Computed values

| Compound | Symmetry | System | Functional | Remark | Result |
|---|---|---|---|---|---|
| C18H10Cl2O2S2 | P-1, no. 2 | under 2 GPa | HSE06+D3 | - | maximum distance from O to its first-shell neighbors 1.224 Å; change in cell volume -11.55 % |
| In4B2N4AsP | Cm, no. 8 | - | PBEsol | - | atomic volume 14.4 A^3/atom |
| W2NbTa3C3 | P3m1, no. 156 | P3m1-ordered, unlike-pair fraction 0% | r2SCAN | - | density of states within about 0.4 eV of the Fermi energy 0.337 states/eV per atom |
| NpAsTe | P4/nmm, no. 129 | under uniaxial strain of +3% in the [001] direction, other dimensions fixed | LDA | - | density of states within about 0.2 eV of the Fermi energy 3.015 states/eV per atom; degree of spin polarisation around EF 93.48 %; maximum site-projected spin moment 3.559 μ_B |
| C16H12O2Se9 | P-1 | on the lattice of C16H12O2S9 | vdW-DF3-opt2 | doubtful: the cell isn't fully relaxed | effective mass of electrons 5.64 m₀ |
| Al4CuCo2 | R-3m, no. 166 | in the unit cell of Ir2CuAl4 | r2SCAN | - | density of states within about 0.2 eV of the Fermi energy 0.382 states/eV per atom |
| Pt5Hf3 | Pbam, no. 55 | - | PBEsol | doubtful: the average over energy may be far from the value at the Fermi level itself, and can even change the other way | density of states within about 0.4 eV of the Fermi energy 0.482 states/eV per atom |
| monteponite (CdO) | - | - | rev-vdW-DF2 | - | density of states within about 0.2 eV of the Fermi energy 0.259 states/eV per atom; Fermi velocity averaged over the Fermi surface 2.212 10⁵ m/s |
| Mg3AgFe2 | P4/mmm, no. 123 | - | optPBE-vdW | - | atomic volume 16.3 A^3/atom |
| Pb4SSe2Te | C2/m, no. 12 | (001) biaxial strain, ε = -0.75% | PBEsol | - | E(ε) − E(0) 1.031 meV atom⁻¹; avg. in-plane stress (+ = tension) -0.744 GPa |
| Ba3ZnP2O | P4/mmm | at 4.5 GPa | r2SCAN | - | atomic volume 28.4 A^3/atom |
| VNaCs2I6 | P-3m1, no. 164 | - | r²SCAN+SOC | - | magnetic moment 0.20 Bohr magnetons per atom |